DFT-PBE predicts that Si substituting for P in rhombohedral ordered In0.5Al0.5P0.5As0.5 (R3m, #160) (ε_biaxial = +3%, strain plane (0001) in the ordered-cell basis, doping level 1/7) has a calculated largest gap near E_F of 1.004 eV and a calculated energy of the lowest unoccupied state relative to the highest occupied state of 0.000 eV.
revTPSS predicts that B substituting for C in orthorhombic LiC (Immm, #71) (doped at 1 in 16, biaxially strained by -1.5% in the (100) plane) has a calculated largest gap near E_F of 1.699 eV and a calculated energy of the lowest unoccupied state relative to the highest occupied state of 0.953 eV.
PBE0@PBE gives a neutral Se vacancy defect in tetragonal ordered ZnSe0.5S0.5 (P-4m2, #115) (biaxially strained by +2% in the (001) plane, cell of 32 atoms) a calculated largest gap near E_F of 3.231 eV and a calculated energy of the lowest unoccupied state relative to the highest occupied state of 3.231 eV.
DFT-HSE06 gives cubic ordered AlSb0.75P0.25 (P-43m, #215) a calculated largest gap near E_F of 1.527 eV and a calculated energy of the lowest unoccupied state relative to the highest occupied state of 1.527 eV.
DFT-PBEsol gives a neutral O vacancy defect (site 5 of 6) in trigonal La3YO6 (P3m1, #156) (40-atom host supercell) a calculated largest gap near E_F of 2.875 eV and a calculated energy of the lowest unoccupied state relative to the highest occupied state of 0.688 eV.
GFN1-xTB (tight binding) predicts that Al substituting for Si in 2H-Si0.5Ge0.5 (1/18 substitution) has a calculated largest gap near E_F of 0.402 eV and a calculated energy of the lowest unoccupied state relative to the highest occupied state of 0.000 eV. In the lab, Si0.5Ge0.5 (alloy, amorphous) shows an optical gap of 1.43 eV (film, hydrogenated a-Si,Ge:H, about 50 at.% Ge, magnetron sputtered, Tauc plot).
HSEsol predicts that rhombohedral Al2CS (R3m, #160) (with -2% equibiaxial strain parallel to (0001) in the ordered crystal's frame) has a calculated largest gap near E_F of 1.518 eV and a calculated energy of the lowest unoccupied state relative to the highest occupied state of 1.518 eV.
PBEsol0 predicts that antiperovskite Y3TlC (Pm-3m) has a calculated largest gap near E_F of 1.006 eV and a calculated energy of the lowest unoccupied state relative to the highest occupied state of 1.006 eV.